DFT results

formula  case  method  remark  mean phonon-defect scattering rate (2 THz) [ns⁻¹]  mean phonon-defect scattering rate (3 THz) [ns⁻¹]  mean phonon-defect scattering rate (4 THz) [ns⁻¹]  mean phonon-defect scattering rate (6 THz) [ns⁻¹]  mean phonon-defect scattering rate (8 THz) [ns⁻¹]  mean phonon-defect scattering rate (12 THz) [ns⁻¹]
4H-silicon carbide  As_C, 4H, hex. C site, net charge +1, 1E+20 defects/cc, excl. free-carrier scattering  HSE06 (partly with r2SCAN force constants) + T-matrix and Boltzmann transport  the same calculation in r2SCAN missed its lab check on dopants that give free carriers; the defect's scattering is probably a little low  0.51  3.8  26  300  96  86